Computed values

According to WC, Ba3TaTi2O9 (barium tantalum titanium oxide) (P4/mmm, No. 123) (remark: doubtful) has an electronic density of states near the Fermi level (within about 0.4 eV) of 0.196 states/eV per atom.

At the DFT (PBE) level, Pb5Ge2Si5 (P3m1, No. 156) shows an electronic density of states near the Fermi level (within about 0.4 eV) of 0.376 states/eV per atom.

According to rev-vdW-DF2, WReSe4 (tungsten rhenium selenide) (P21/m, No. 11) has an electronic density of states near the Fermi level (within about 0.4 eV) of 0.351 states/eV per atom.

At the DFT (PBEsol) level, spinel dicobalt silicate (spins ferromagnetic) shows an electronic density of states near the Fermi level (within about 0.4 eV) of 0.547 states/eV per atom, an electron spin polarization in an energy window around EF of -99.23 % and a maximum site-projected spin moment of 2.530 Bohr magnetons. Measurements on Co2SiO4 (olivine, Pnma) find an ordered moment of 3.86 μB (single crystal, for Co, 2.5 K, Co1 site (0,0,0), total moment, single-crystal neutron diffraction).

According to rev-vdW-DF2, Ti2Nb3CrN6 (titanium niobium chromium nitride) (P3m1, No. 156) has an electronic density of states near the Fermi level (within about 0.4 eV) of 0.435 states/eV per atom, an electron spin polarization in an energy window around EF of -0.98 % and a maximum site-projected spin moment of 2.156 Bohr magnetons.

At the DFT (PBEsol) level, Zr3Al3C5 (zirconium aluminum carbide) (P63/mmc, No. 194) (+1% biaxial strain in the (0001) plane) shows an electronic density of states near the Fermi level (within about 0.4 eV) of 0.097 states/eV per atom, a strain energy of 3.622 meV per atom and a half-trace of the in-plane stress tensor (compression negative) of 4.731 GPa.

According to DFT (PBEsol), Mn2HgTe3 (manganese mercury telluride) (I-4m2, No. 119) (no spin) has an electronic density of states near the Fermi level (within about 0.4 eV) of 1.300 states/eV per atom and an energy relative to the FM-initialized state of 1058 meV per Mn atom.

According to DFT (PBE), Pb3HfSn2S9 (lead hafnium tin sulfide) (Cmmm, No. 65) (remark: doubtful) has an electronic density of states near the Fermi level (within about 0.4 eV) of 0.270 states/eV per atom.

At the DFT-LDA level, orthorhombic argentic fluoride shows an electronic density of states near the Fermi level (within about 0.4 eV) of 0.546 states/eV per atom.

According to DFT-LDA, MgTi11Si8 (magnesium titanium silicide) (P4/m, No. 83) (+0.8% biaxial strain in the (001) plane) has an electronic density of states near the Fermi level (within about 0.4 eV) of 0.746 states/eV per atom.

According to r2SCAN meta-GGA, intermetallic WCu5 (P6322, No. 182) (at 12 GPa) has an electronic density of states near the Fermi level (within about 0.4 eV) of 0.570 states/eV per atom.

According to r2SCAN meta-GGA, Mn2FeTe3 (manganese iron telluride) (R32, No. 155) has an electronic density of states near the Fermi level (within about 0.4 eV) of 0.726 states/eV per atom, an electron spin polarization in an energy window around EF of -27.45 % and a maximum site-projected spin moment of 4.039 Bohr magnetons.

At the DFT (PBE) level, HfMoSi (hafnium molybdenum silicide) (Pnma, No. 62) (+6.75% shear strain between [010] and [001]) shows an electronic density of states near the Fermi level (within about 0.4 eV) of 0.435 states/eV per atom.

At the WC level, Pd5Ru2Ge2Si2 (P3m1, No. 156) (on the lattice of Ru2Ni5Ge2Si2) shows an electronic density of states near the Fermi level (within about 0.4 eV) of 0.381 states/eV per atom.

According to DFT-LDA, intermetallic La2Ni8InGa (P-6m2, No. 187) (remark: doubtful: the average over energy may be far from the value at the Fermi level itself, and can even change the other way) has an electronic density of states near the Fermi level (within about 0.4 eV) of 0.663 states/eV per atom.

At the DFT (PBEsol) level, AlCu (Fd-3m) (remark: doubtful) shows an electronic density of states near the Fermi level (within about 0.4 eV) of 0.344 states/eV per atom.